[DD-PBE0 on HSE06 geometries] 4H-SiC (P63mc), interstitial C next to interstitial H, 4H polytype, charge 0, spin 1/2, about Cs symmetry: integrated spin density summed over all C sites = 0.81 electrons, integrated spin density summed over all H sites = 0.01 electrons, integrated spin density summed over all Si sites = 0.18 electrons